First-principles data

Formula, Symmetry, Method, Result
Ir3In2Sn2, C2/m, DFT-r2SCAN, 5s orbital population per Sn atom (occupied states) 1.4; Sn 5s-band center vs. EF (occupied states) -7.61 eV; 5p orbital population per Sn atom (occupied states) 2.5; Sn 5p-band center vs. EF (occupied states) -3.69 eV
Tb-Cu-In compound Tb2Cu2In, P4/mbm, DFT-r2SCAN, 5d orbital population per Tb atom (occupied states) 2.3; Tb 5d-band center vs. EF (occupied states) -2.14 eV; 3d orbital population per Cu atom (occupied states) 9.7; Cu 3d-band center vs. EF (occupied states) -3.38 eV; 5s orbital population per In atom (occupied states) 1.2; In 5s-band center vs. EF (occupied states) -5.74 eV